Computed values

hexagonal SrPdZn (No. 187) | HSEsol | volume 23.6 Å³ per atom